Calculated properties

| Compound | Case | Method | Remark | O 1s core-level binding energy (CLBE, from the surface's pre-adsorption vacuum level, aligned to one measured peak) [eV] | O 1s BE shift from the substrate signal [eV] |
|---|---|---|---|---|---|
| α-cristobalite SiO2(101) with 4.9 single silanols per nm² | surface O atom (bonded to H and Si, and to Al of the adsorbate; donating an H bond to O; 0.1 Å below the adsorbate-free surface's top heavy atom) beside the adsorbed product of the step O-AlMe2* + N2H4 → O-AlMe(NHNH2)* + CH4 (earlier: AlMe3 monomer binds at O-H and loses Me as CH4), coverage 0.61 per nm² | PBEsol ΔSCF on r2SCAN+rVV10 geometries | its lab check passed, but had no case like this; the product may have lower forms | 539.31 | 1.37 |
| hydroxyl-covered monoclinic HfO2(-111) with OH densities of 2.3 nm⁻² (terminal) and 2.3 nm⁻² (bridging) | surface O atom (bonded to Hf, and to Zr of the adsorbate; accepting an H bond from O; level with the adsorbate-free surface's top heavy atom) beside the adsorbed product of the step O-Zr(C5H5)(NMe2)2* + H2O → O-Zr(C5H5)(NMe2)(OH)* + HNMe2 (earlier: ZrCp(NMe2)3 binds at O-H and loses NMe2 as HNMe2), 0.76 nm⁻² coverage | PBEsol ΔSCF on r2SCAN+rVV10 geometries | its lab check passed, but had no case like this; the product may have lower forms | 535.00 | -0.35 |
| hydroxylated α-Al2O3(1-102), with 4.1 terminal OH and 4.1 bridging OH per nm² | O atom (bonded to H and C, and to Al of the surface; donating an H bond to O) of intact adsorbed acetic acid, coverage 0.82 per nm² | PBEsol ΔSCF on r2SCAN+rVV10 geometries | a bond of the surface opens | 537.67 | 1.80 |